{"formula": "Mg4Pt2InGa", "sg": "P-6m2", "xc": "r²SCAN", "permittivity at 633 nm (ε1)": 2.5, "permittivity at 633 nm (ε2)": 17}
{"formula": "tetragonal Mg5RhPd4", "sg": "P4/mmm, no. 123", "xc": "r²SCAN", "mean Bader basin volume (Mg) [Å³]": 5.4, "mean Bader basin volume (Rh) [Å³]": 25.6, "mean Bader basin volume (Pd) [Å³]": 25.5}
{"formula": "CsTlI2Br6", "sg": "P-1", "xc": "r2SCAN+rVV10", "volume [Å³/atom]": 39}
{"formula": "cubic LaYIr4", "sg": "F-43m, no. 216", "xc": "r²SCAN", "absorption of a small sphere in water (400 to 700 nm) [μm²/μm³]": 12, "absorption of a small sphere in water (700 to 1350 nm) [μm²/μm³]": 2.7}
{"formula": "hexagonal K3Mo2O6F3", "sg": "P63/mmc, no. 194", "xc": "r²SCAN", "mean Bader basin volume (K) [Å³]": 19.7, "mean Bader basin volume (Mo) [Å³]": 9.3, "mean Bader basin volume (O) [Å³]": 16.4, "mean Bader basin volume (F) [Å³]": 15.4}
{"formula": "BaZn6Ga12", "sg": "R-3m", "xc": "r²SCAN", "electrons per atom (filled shells, Ba 5p)": 5.9, "band centre from the Fermi level (filled shells, Ba 5p) [eV]": -14.15, "electrons per atom (filled shells, Zn 3d)": 9.9, "band centre from the Fermi level (filled shells, Zn 3d) [eV]": -7.77, "electrons per atom (filled shells, Ga 4s)": 1.4, "band centre from the Fermi level (filled shells, Ga 4s) [eV]": -5.87}
{"formula": "monoclinic Li3US4", "sg": "P2/c, no. 13", "xc": "r²SCAN", "energy above hull [meV/atom]": 0.0, "cohesive energy [eV/atom]": 4.35, "density [g/cm³]": 4.20, "formation energy with spin-orbit coupling [eV/atom]": -1.609}
{"formula": "Ti4Fe3Cu", "sg": "P4/mmm", "xc": "r²SCAN", "mean interband ε2 from 800 to 2500 nm": 29}
{"formula": "hexagonal Cr4InGeC2", "sg": "P-6m2, no. 187", "xc": "r²SCAN", "quadrupole coupling size (Ge) [MHz]": 89.2, "highest NQR line (Ge) [MHz]": 14.9, "field gradient Vzz (C) [×10²¹ V/m²]": 0.12, "field gradient's asymmetry (C)": 0.00}
{"formula": "triclinic C16H14O7", "sg": "P-1, no. 2", "xc": "r2SCAN+rVV10", "electrons per atom (filled shells, C 2p)": 2.5, "band centre from the valence band top (filled shells, C 2p) [eV]": -5.47, "electrons per atom (filled shells, H 1s)": 0.7, "band centre from the valence band top (filled shells, H 1s) [eV]": -5.64, "electrons per atom (filled shells, O 2p)": 4.3, "band centre from the valence band top (filled shells, O 2p) [eV]": -4.50}
{"formula": "trigonal Cs3PmV2O8", "sg": "P-3m1, no. 164", "xc": "r²SCAN", "electron mass (in the ab plane) [m_e]": 1.1, "electron mass (along c) [m_e]": 2.5}
{"formula": "monoclinic Sr3Ag2Sn7", "sg": "P2/m, no. 10", "xc": "r²SCAN", "colour CIELAB (L*)": 81, "colour CIELAB (a*)": 4, "colour CIELAB (b*)": 2, "colour CIELAB (C*)": 4}
{"formula": "tetragonal Zr2NbPt", "sg": "P4/mmm, no. 123", "xc": "r²SCAN", "electrons per atom (filled shells, Zr 4d)": 3.0, "band centre from the Fermi level (filled shells, Zr 4d) [eV]": -2.00, "electrons per atom (filled shells, Nb 4d)": 4.4, "band centre from the Fermi level (filled shells, Nb 4d) [eV]": -1.34, "electrons per atom (filled shells, Pt 5d)": 8.9, "band centre from the Fermi level (filled shells, Pt 5d) [eV]": -3.94}
{"formula": "triclinic GaIBr", "sg": "P1, no. 1", "xc": "r2SCAN+rVV10 shifted to the HSE06 gap", "refractive index at long wavelengths": 2.09, "electronic permittivity": 4.38, "refractive index at 589 nm": 2.21, "birefringence at long wavelengths": 0.147, "birefringence at 589 nm": 0.172, "Abbe number": 11}
{"formula": "monoclinic YRh3As2", "sg": "C2/m, no. 12", "xc": "r²SCAN", "nearest neighbours (Rh–As) [Å]": 2.35, "nearest neighbours (Y–As) [Å]": 3.01}
{"formula": "monoclinic CaBiO3", "sg": "C2/m, no. 12", "xc": "r2SCAN shifted to the HSE06 gap", "refractive index at long wavelengths": 2.43, "electronic permittivity": 5.89, "refractive index at 589 nm": 3.34, "birefringence at long wavelengths": 0.113, "birefringence at 589 nm": 0.822, "onset of direct absorption at 1 per μm [eV]": 2.03}